[r2SCAN+rVV10] LiAlO2(100)/Mo(110) interface (remark: this method failed a lab check: a work of adhesion's change between two substrates): wetting angle = 133 °